When an In atom (bonded to 5 O; 3.31 Å from the defect) at an O vacancy holding two H (charge +2; as one H on metal and a hydroxyl; the missing O was bonded to 1 Ga and 3 Zn; nearest metals Zn at 1.8 Å, Zn at 1.9 Å, Zn at 2.7 Å, Ga at 3.1 Å and In at 3.4 Å) in amorphous InGaZnO4 is calculated with HSE06 on r²SCAN geometries (remark: such values missed their lab check, which had only other elements; a learned potential made the glass; the sign means little, as η is near 1), the C_Q(¹¹⁵In) is 101 MHz.